* Si-rich hydrogenated amorphous silicon nitride (a-SiN:H, 13 at.% H, Si52N56H16 supercell), reaction Si-H + H2 → Si-H + H2 of one molecule with one Si-H bond, typical Si–H bond (1.46 Å), Si coordinated by 1 H + 2 N + 1 Si, leaving H bonded to 1 Si: r2SCAN+rVV10 (remark: not checked against measurements; the glass is a bond-switching model) insertion energy of the intact molecule from the gas phase to a site beside the bond in the empty glass 0.05 eV
* amorphous-phase CaMgSi2O6, reaction Ca-O + NH3 → Ca-NH2 + H-O of one molecule with one Ca-O bond, one selected 2.31 Å bond with a low TS and a low product, the attacked Ca bonded to 6 O, the leaving O bonded to 1 Si and 2 Ca at 108° and 132° to the bond: rev-vdW-DF2 on r2SCAN+rVV10 geometries (remark: not checked against measurements; a learned potential made the glass; other bonds change too; the search is unsure in glasses with a metal) insertion energy of the intact molecule from the gas phase to a site beside the bond in the empty glass -0.27 eV
* phosphorus-doped oxide (PSG) with 1 P per 8 Si (Si32P4O74 cell), reaction P=O + H2 → P(H)-OH of one molecule with one P=O bond, for a typical P=O bond of 1.45 Å, d(P–O) = 1.45, 1.57, 1.57, 1.58 Å at the attacked P, doubly bonded O coordinated to 1 P: rev-vdW-DF2 on r2SCAN+rVV10 geometries (remark: not checked against measurements; the glass is a bond-switching model) insertion energy of the intact molecule from the gas phase to a site beside the bond in the empty glass -0.13 eV
* amorphous-phase Zr2Al2O7, reaction Zr-O + H2 → Zr-H + H-O of one molecule with one Zr-O bond, one 2 Å bond screened for low product energy, nearest neighbours 6 O for the attacked Zr and 3 Zr for the leaving O, whose remaining bonds lie 103° and 126° from this one: rev-vdW-DF2 on r2SCAN+rVV10 geometries (remark: not checked against measurements; a learned potential made the glass; other bonds change too; the search is unsure in glasses with a metal) insertion energy of the intact molecule from the gas phase to a site beside the bond in the empty glass 0.72 eV
* amorphous-phase Hf2Si2O5N2, reaction Si-O + HCl → Si-Cl + H-O of one molecule with one Si-O bond, one bond selected for low ETS, r = 1.61 Å, θ(Si–O–Si) = 176°, nearest neighbors of attacked Si: 3 O and 1 N, of leaving O: 2 Si: r2SCAN+rVV10 (remark: not checked against measurements; a learned potential made the glass; the search is unsure in glasses with a metal) insertion energy of the intact molecule from the gas phase to a site beside the bond in the empty glass 0.13 eV
* amorphous TiSi2O6, reaction Si-O + H2O → Si-OH + H-O of one molecule with one Si-O bond, at one 1.61 Å bond picked as typical, with the attacked Si bonded to 4 O, and the leaving O to 2 Si at an angle of 155° to the bond: r2SCAN on r2SCAN+rVV10 geometries (remark: not checked against measurements; a learned potential made the glass; other bonds change too; the search is unsure in glasses with a metal) insertion energy of the intact molecule from the gas phase to a site beside the bond in the empty glass -0.39 eV
* amorphous InGaZnO4, reaction In-O + H2 → In-H + H-O of one molecule with one In-O bond, at one 2.26 Å bond picked as typical, with the attacked In bonded to 6 O, and the leaving O to 2 Zn and 2 In at angles of 90°, 99° and 132° to the bond: rev-vdW-DF2 on r2SCAN+rVV10 geometries (remark: not checked against measurements; a learned potential made the glass; the search is unsure in glasses with a metal) insertion energy of the intact molecule from the gas phase to a site beside the bond in the empty glass 0.95 eV
* amorphous porous organosilicate (SiCOH) with a 2:3 molar ratio of methyl groups to silicon (Si27C18O45H54 structural model), reaction Si-CH3 + H2S → Si-SH + CH4 of one molecule with one Si-CH3 bond, at one 1.84 Å bond picked as typical, with the attacked Si bonded to O at 1.62, O at 1.62, O at 1.64 and C at 1.84 Å, and the leaving C to H at 1.09, H at 1.09, H at 1.09 and Si at 1.84 Å at angles of 111°, 111° and 111° to the bond: PBE0-D3(BJ) on r2SCAN+rVV10 geometries (remark: not checked against measurements; the glass is a bond-switching model) insertion energy of the intact molecule from the gas phase to a site beside the bond in the empty glass -0.36 eV